Computed values

Task: estimate the r2SCAN result for Al3Fe5MoHf (space group C2/m, no. 12).
Answer: formation energy -0.16 eV/atom

Task: estimate the r²SCAN+rVV10 result for VMnSe3F (space group C2/m, no. 12).
Answer: formation energy -1.32 eV/atom

Q: What does PBEsol give for GaFe2Ti5C5 (space group P4/mmm, no. 123)?
A: The formation energy is -0.69 eV/atom.

Q: What does r2SCAN give for TaSc2CuN4 (space group Pbca, no. 61)?
A: The formation energy is -1.48 eV/atom.